Simulation summary

Ga$_{2}$SiTe (P$\bar{4}$m2, #115); r²SCAN; clamped-ion permittivity ε$_{∞}$ computed with the r2SCAN functional 12.40